compound, space group, system, theory, result
rhombohedral Ga5Al2P4As3, "R3m, rhombohedral", -, PET-OMAD-S (machine-learned potential), E_form -0.40 eV atom⁻¹
Zn2Ga3AlO8, R-3m, -3% biaxial strain in the (0001) plane, PBEsol+D3(BJ), theoretical Eg^dir 3.094 eV
hexagonal NaBaAs, "P-6m2, hexagonal", -, DFT-LDA, G_Hill 14.12 GPa; polycrystalline Young's modulus (Hill) 37.20 GPa; elastic modulus C11 68.29 GPa; elastic modulus C12 37.32 GPa; elastic modulus C13 9.55 GPa; elastic modulus C33 62.44 GPa
tetragonal HfSc3Ga4Sb4, "I4mm, tetragonal", -, DFT (PBEsol), elastic modulus C33 126.1 GPa; elastic modulus C44 14.13 GPa; Poisson's ratio from the Hill-averaged bulk and shear moduli 0.328; aggregate compressional wave velocity VP 4.000 km s⁻¹; vt (polycrystal) 2.026 km s⁻¹; elastic Debye temperature θD 244.4 K